Simulation summary

Formula, Case, Method, Remark, Result
"a 2-atom Zn cluster on Si(111), with one CH3 on each top Si atom", "lowest form found, unreacted with the surface", r2SCAN+rVV10, this method missed its lab check, binding energy per atom against isolated adatoms (positive if bound) 0.06 eV; energy to detach one atom as an isolated adatom 0.11 eV; energy per atom relative to the bulk metal 1.52 eV; binding energy per atom against free atoms (positive if bound) 0.16 eV
2-atom Mn cluster on α-cristobalite SiO2(101) with 4.9 F per 100 Å², "most stable configuration found, no reaction with the surface", GGA-PBEsol, the same calculation in r2SCAN+rVV10 missed its lab check; rests on an intact structure that is metastable against reacting with the surface, binding energy per atom against isolated adatoms (positive if bound) 0.86 eV; energy to detach one atom as an isolated adatom 1.72 eV; binding energy per atom against free atoms (positive if bound) 0.92 eV
a 3-atom Fe cluster on β-Si3N4(10-10) with 4.5 NH2 and 4.5 NH per nm², "lowest form found, unreacted with the surface", r2SCAN+rVV10, this method missed its lab check; may include a change of the surface itself; rests on an intact structure that is metastable against reacting with the surface, binding energy per atom against isolated adatoms (positive if bound) 0.98 eV; energy per atom relative to the bulk metal 2.64 eV; binding energy per atom against free atoms (positive if bound) 2.25 eV